Calculated properties

Within r²SCAN, NaY(PO$_4$)F (C2/m, No. 12) (for T = 300 K) is found to have a lattice contribution to the thermal conductivity of 2.0 W/mK, a κ$_{lat}$ without phonon-isotope scattering of 2.0 W/mK, a phonon thermal conductivity κ$_{ph}$ in grains of size 100 nm of 1.7 W/mK, a lattice thermal diffusivity of 0.78 mm²/s, a volumetric heat capacity at constant volume of 2.51 MJ/(m³ K) and an anharmonic phonon line width in % of frequency (heat-capacity-weighted average) of 5.2.
ZrS (P4/nmm, No. 129) (for T = 300 K) was studied in r²SCAN (remark: metallic, and in good metals electrons carry most of the heat; the lattice part leaves out scattering by electrons, so may be too high), where its lattice contribution to the thermal conductivity equals 6.0 W/mK, its κ$_{lat}$ without phonon-isotope scattering equals 6.2 W/mK, its phonon thermal conductivity κ$_{ph}$ in grains of size 100 nm equals 5.2 W/mK, its lattice thermal diffusivity equals 2.9 mm²/s, its volumetric heat capacity at constant volume equals 2.10 MJ/(m³ K) and its anharmonic phonon line width in % of frequency (heat-capacity-weighted average) equals 2.2.
Within r²SCAN, Zn$_4$MnOS$_4$ (Cm, No. 8) (for T = 600 K) is found to have a lattice contribution to the thermal conductivity of 4.8 W/mK, a κ$_{lat}$ without phonon-isotope scattering of 4.9 W/mK, a phonon thermal conductivity κ$_{ph}$ in grains of size 100 nm of 3.0 W/mK, a lattice thermal diffusivity of 2.2 mm²/s, a volumetric heat capacity at constant volume of 2.23 MJ/(m³ K) and an anharmonic phonon line width in % of frequency (heat-capacity-weighted average) of 5.7.
MnSeO4 (Cmcm) (at 300 K) was studied in r2SCAN+U, where its κ$_L$ along a equals 5.6 W/mK, its κ$_L$,b equals 3.6 W/mK and its κ$_L$,c equals 4.2 W/mK.
SrSiTeO$_6$ (P312, No. 149) (for T = 600 K) was studied in r²SCAN, where its lattice contribution to the thermal conductivity equals 5.1 W/mK, its κ$_{lat}$ without phonon-isotope scattering equals 5.1 W/mK, its phonon thermal conductivity κ$_{ph}$ in grains of size 100 nm equals 4.0 W/mK, its lattice thermal diffusivity equals 1.8 mm²/s, its volumetric heat capacity at constant volume equals 2.89 MJ/(m³ K) and its anharmonic phonon line width in % of frequency (heat-capacity-weighted average) equals 2.2.
BaSrMgAs2 (Cmc21) (at 600 K) was studied in r2SCAN+rVV10, where its κ$_L$ along a equals 1.4 W/mK, its κ$_L$,b equals 0.73 W/mK and its κ$_L$,c equals 1.1 W/mK.
Within r2SCAN+rVV10, CsAgO (I4/mmm, No. 139) (for T = 300 K) is found to have a lattice contribution to the thermal conductivity of 1.5 W/mK, a κ$_{lat}$ without phonon-isotope scattering of 1.5 W/mK, a phonon thermal conductivity κ$_{ph}$ in grains of size 100 nm of 1.2 W/mK, a lattice thermal diffusivity of 1.0 mm²/s, a volumetric heat capacity at constant volume of 1.43 MJ/(m³ K) and an anharmonic phonon line width in % of frequency (heat-capacity-weighted average) of 3.5.
Within r²SCAN, LiMgAlF$_6$ (P321, No. 150) (for T = 600 K) is found to have a κ$_L$ along a of 3.3 W/mK, a κ$_L$,b of 3.3 W/mK and a κ$_L$,c of 3.1 W/mK.
Within r²SCAN, Sr$_2$Cu(PO$_4$)$_2$ (C2/m, No. 12) (for T = 600 K) is found to have a κ$_L$ along a of 1.7 W/mK, a κ$_L$,b of 2.0 W/mK and a κ$_L$,c of 1.4 W/mK.
Within r²SCAN, Ru$_2$SbAs$_3$ (Pm, No. 6) (for T = 600 K) is found to have a κ$_L$ along a of 9.7 W/mK, a κ$_L$,b of 12 W/mK and a κ$_L$,c of 9.4 W/mK.
Within r2SCAN+U, BiMnO(AsO$_4$) (P$\bar{1}$, No. 2) (for T = 300 K) is found to have a κ$_L$ along a of 3.1 W/mK, a κ$_L$,b of 3.1 W/mK and a κ$_L$,c of 2.7 W/mK.
Ca$_2$NCl (R$\bar{3}$m, No. 166) (for T = 300 K) was studied in r²SCAN, where its κ$_L$ along a equals 9.0 W/mK, its κ$_L$,b equals 9.0 W/mK and its κ$_L$,c equals 4.1 W/mK.
Within r²SCAN, Rb2Zr3OF12 (R-3m) (at 600 K) is found to have a κ$_L$ along a of 1.1 W/mK, a κ$_L$,b of 1.1 W/mK and a κ$_L$,c of 0.62 W/mK.
CrVO4-type VPO$_4$ (for T = 300 K) was studied in r2SCAN+U, where its lattice contribution to the thermal conductivity equals 21 W/mK, its κ$_{lat}$ without phonon-isotope scattering equals 21 W/mK, its phonon thermal conductivity κ$_{ph}$ in grains of size 100 nm equals 13 W/mK, its lattice thermal diffusivity equals 8.7 mm²/s, its volumetric heat capacity at constant volume equals 2.45 MJ/(m³ K) and its anharmonic phonon line width in % of frequency (heat-capacity-weighted average) equals 0.87.
Within r²SCAN, Li$_3$LaBi$_2$ (P$\bar{3}$m1, No. 164) (for T = 600 K) is found to have a κ$_L$ along a of 1.6 W/mK, a κ$_L$,b of 1.6 W/mK and a κ$_L$,c of 1.3 W/mK.
Within r²SCAN, Ba$_3$WO$_6$ (R$\bar{3}$, No. 148) (for T = 600 K) is found to have a κ$_L$ along a of 1.7 W/mK, a κ$_L$,b of 1.7 W/mK and a κ$_L$,c of 1.5 W/mK.
Ba$_2$InBiO (P2$_1$/m, No. 11) (for T = 300 K) was studied in r2SCAN+rVV10, where its lattice contribution to the thermal conductivity equals 1.9 W/mK, its κ$_{lat}$ without phonon-isotope scattering equals 1.9 W/mK, its phonon thermal conductivity κ$_{ph}$ in grains of size 100 nm equals 1.3 W/mK, its lattice thermal diffusivity equals 1.6 mm²/s, its volumetric heat capacity at constant volume equals 1.20 MJ/(m³ K) and its anharmonic phonon line width in % of frequency (heat-capacity-weighted average) equals 1.7.
MgSb$_2$O$_6$ (P4$_2$/mnm, No. 136) (for T = 600 K) was studied in r²SCAN, where its κ$_L$ along a equals 12 W/mK, its κ$_L$,b equals 12 W/mK and its κ$_L$,c equals 14 W/mK.
Within r2SCAN+rVV10, Sr$_2$CaBi$_2$ (P$\bar{3}$m1, No. 164) (for T = 300 K) is found to have a κ$_L$ along a of 1.3 W/mK, a κ$_L$,b of 1.3 W/mK and a κ$_L$,c of 1.5 W/mK.
Ca2Ge (Pnma) (at 300 K) was studied in r²SCAN, where its lattice contribution to the thermal conductivity equals 1.8 W/mK, its κ$_{lat}$ without phonon-isotope scattering equals 1.8 W/mK, its phonon thermal conductivity κ$_{ph}$ in grains of size 100 nm equals 1.5 W/mK, its lattice thermal diffusivity equals 1.3 mm²/s, its volumetric heat capacity at constant volume equals 1.43 MJ/(m³ K) and its anharmonic phonon line width in % of frequency (heat-capacity-weighted average) equals 2.0.
NiCoFeO$_4$ (Imma, No. 74) (for T = 600 K) was studied in r2SCAN+U, where its κ$_L$ along a equals 18 W/mK, its κ$_L$,b equals 16 W/mK and its κ$_L$,c equals 16 W/mK.
Within r2SCAN+U, Zn$_2$Ni$_3$O$_8$ (P6$_3$mc, No. 186) (for T = 600 K) is found to have a κ$_L$ along a of 7.9 W/mK, a κ$_L$,b of 7.9 W/mK and a κ$_L$,c of 4.3 W/mK.
Within r²SCAN, MoO$_3$ (Pc, No. 7) (for T = 600 K) is found to have a κ$_L$ along a of 2.4 W/mK, a κ$_L$,b of 2.8 W/mK and a κ$_L$,c of 2.8 W/mK.
Within r2SCAN+rVV10, NaTlAc$_2$Te$_4$ (P2/m, No. 10) (for T = 300 K) is found to have a κ$_L$ along a of 0.97 W/mK, a κ$_L$,b of 1.2 W/mK and a κ$_L$,c of 0.72 W/mK.
Within r²SCAN, MgCdS$_2$ (I4$_1$/amd, No. 141) (for T = 300 K) is found to have a κ$_L$ along a of 3.9 W/mK, a κ$_L$,b of 3.9 W/mK and a κ$_L$,c of 3.1 W/mK.
orthorhombic YCrO$_3$ (for T = 600 K) was studied in r2SCAN+U, where its κ$_L$ along a equals 4.7 W/mK, its κ$_L$,b equals 4.6 W/mK and its κ$_L$,c equals 4.7 W/mK.
YSF (R-3m) (at 300 K) was studied in r²SCAN, where its lattice contribution to the thermal conductivity equals 6.0 W/mK, its κ$_{lat}$ without phonon-isotope scattering equals 6.0 W/mK, its phonon thermal conductivity κ$_{ph}$ in grains of size 100 nm equals 4.3 W/mK, its lattice thermal diffusivity equals 3.2 mm²/s, its volumetric heat capacity at constant volume equals 1.90 MJ/(m³ K) and its anharmonic phonon line width in % of frequency (heat-capacity-weighted average) equals 3.1.
monoclinic Lu$_2$O$_3$ (C2/m, No. 12) (for T = 600 K) was studied in r²SCAN, where its κ$_L$ along a equals 2.4 W/mK, its κ$_L$,b equals 3.1 W/mK and its κ$_L$,c equals 2.3 W/mK.
Within r2SCAN+rVV10, Zn2TeSe (I-42d) (at 300 K) is found to have a lattice contribution to the thermal conductivity of 12 W/mK, a κ$_{lat}$ without phonon-isotope scattering of 12 W/mK, a phonon thermal conductivity κ$_{ph}$ in grains of size 100 nm of 5.3 W/mK, a lattice thermal diffusivity of 7.4 mm²/s, a volumetric heat capacity at constant volume of 1.57 MJ/(m³ K) and an anharmonic phonon line width in % of frequency (heat-capacity-weighted average) of 0.95.
Within r²SCAN, Sc$_6$TeO$_{12}$ (R$\bar{3}$, No. 148) (for T = 300 K) is found to have a lattice contribution to the thermal conductivity of 7.6 W/mK, a κ$_{lat}$ without phonon-isotope scattering of 7.6 W/mK, a phonon thermal conductivity κ$_{ph}$ in grains of size 100 nm of 4.9 W/mK, a lattice thermal diffusivity of 2.8 mm²/s, a volumetric heat capacity at constant volume of 2.71 MJ/(m³ K) and an anharmonic phonon line width in % of frequency (heat-capacity-weighted average) of 1.8.
Within r2SCAN+rVV10, YAuSe$_2$ (Pmn2$_1$, No. 31) (for T = 300 K) is found to have a κ$_L$ along a of 0.96 W/mK, a κ$_L$,b of 0.92 W/mK and a κ$_L$,c of 0.78 W/mK.
Ba$_4$BiSbO (I4mm, No. 107) (for T = 300 K) was studied in r2SCAN+rVV10, where its κ$_L$ along a equals 1.5 W/mK, its κ$_L$,b equals 1.5 W/mK and its κ$_L$,c equals 0.91 W/mK.